a regular C-C bond near the interface of SiO2 on the polar faces of 4H-SiC (model 4), 1.1 Å into the 4H-SiC from interface 1, the Si face, (0001), of 4H-SiC against SiO2, total charge 0, reaction: C-C + H2O → C-OH + H-C by HSE06 (remark: one path at one site in one model; not checked against measurements) => activation energy of the forward reaction 3.50 eV, reverse reaction barrier 1.92 eV, total-energy change from initial to final state 1.57 eV